Simulation summary

formula & symmetry & functional & mixing energy relative to LuH₂S₂Cl and YH₂S₂Cl in the P21/m structure [meV/atom] \\
\hline
YLuH4S4Cl2 & Pm & BEEF-vdW & 0.629 \\